Simulation summary

With r²SCAN+rVV10 with HSE06 band edges, we obtain for a NbSe2(0001) [P6_3/mmc] contact to Ba2TiO4(010) [P2_1/c] (remark: this method failed a lab check: a barrier's change between two metals on one substrate) an n-type Schottky barrier height of 5.05 eV and a p-type Schottky barrier height of 0.712 eV. Calculations on a LaCd(110) [Pm-3m] contact to LiZnN(110) [F-43m] with r²SCAN+rVV10 with HSE06 band edges (remark: this method failed a lab check: a barrier's change between two metals on one substrate) yield an n-type Schottky barrier height of 0.212 eV and a p-type Schottky barrier height of 1.69 eV.